Computed values

Task: estimate the r²SCAN result for CsLa(NH2)4 (Cc).
Answer: energy above hull 0.0 meV/atom, cohesive energy 3.61 eV/atom and density 2.95 g/cm³